gaseous PtOCl2(CO) by ωB97M-V//ωB97X-D3(BJ) -> ground-state spin multiplicity 3
gaseous Rh(cyclo[C(CH2)CHCHCHCH])(chd), chd: 1,3-cyclohexadiene by ωB97M-V//ωB97X-D3(BJ) -> ground-state spin multiplicity 2
gaseous ZrH3⁻, anion of: zirconium trihydride by ωB97M-V//ωB97X-D3(BJ) (remark: a ground state's spin is unsure) -> ground-state spin multiplicity 3
gaseous Ru(MeCp)⁺, cation of: (methylcyclopentadienyl)ruthenium by ωB97M-V//ωB97X-D3(BJ) -> ground-state spin multiplicity 1
gaseous Cu(OAc)2⁺, cation of: bis(acetato)copper by ωB97M-V//ωB97X-D3(BJ) -> ground-state spin multiplicity 1
gaseous Ir(PMe3)⁻, anion of: (trimethylphosphine)iridium by ωB97M-V//ωB97X-D3(BJ) (remark: a ground state's spin is unsure; more diffuse functions might bind the anion more; the ion is at best metastable) -> ground-state spin multiplicity 1
gaseous TaCl2I⁺, cation of: dichloroiodotantalum by ωB97M-V//ωB97X-D3(BJ) -> ground-state spin multiplicity 2
gaseous MoCl4(thf)2, thf: tetrahydrofuran by ωB97M-V//PBE0-D3(BJ) -> ground-state spin multiplicity 3
gaseous NiCl(OH)⁻, anion of: chloro(hydroxo)nickel by ωB97M-V//ωB97X-D3(BJ) -> ground-state spin multiplicity 2